Computed values

[r2SCAN meta-GGA] rhombohedral Bi2AuK5 (No. 166) (remark: doubtful): hole effective mass (harmonic mean over directions) = 0.773 mₑ
[MS-PBEl] vacancy-ordered double perovskite PtRb2Cl6, +0.5% biaxial strain in the (001) plane (remark: doubtful): hole effective mass (harmonic mean over directions) = 2.831 mₑ
[GGA-PBEsol] orthorhombic TaLaO4 (remark: doubtful): hole effective mass (harmonic mean over directions) = 2.326 mₑ
[GGA-PBEsol] SrPdO3 (P63/mmc): hole effective mass (harmonic mean over directions) = 2.033 mₑ
[mTASK] tetragonal CdAgCsSe2 (No. 119) (remark: doubtful): hole effective mass (harmonic mean over directions) = 0.871 mₑ
[MGGAC] orthorhombic MoNb2O8 (No. 35): hole effective mass (harmonic mean over directions) = 2.251 mₑ
[optB88-vdW] Ga5AlP2As4 (Pmm2): hole effective mass (harmonic mean over directions) = 0.140 mₑ
[MGGAC] hexagonal PdBaO3 (No. 186) (remark: doubtful): hole effective mass (harmonic mean over directions) = 3.483 mₑ
[r2SCAN meta-GGA] monoclinic AgScBaSe3 (No. 11), +0.8% biaxial strain in the (001) plane: hole effective mass (harmonic mean over directions) = 0.547 mₑ, strain-induced change in total energy = 0.706 meV/atom, average in-plane stress (σxx + σyy)/2 (tensile > 0) = 0.603 GPa
[r²SCAN+SOC] trigonal Mo2AgLuO8 (No. 164), at 5 GPa (remark: doubtful): hole effective mass (harmonic mean over directions) = 5.919 mₑ
[vdW-DF2] monoclinic NbLaPb2O6 (No. 12): hole effective mass (harmonic mean over directions) = 0.978 mₑ
[r2SCAN meta-GGA] rhombohedral AlGa3BAs5 (No. 160) (remark: doubtful: the gap is so narrow that the bands may be inverted): hole effective mass (harmonic mean over directions) = 0.142 mₑ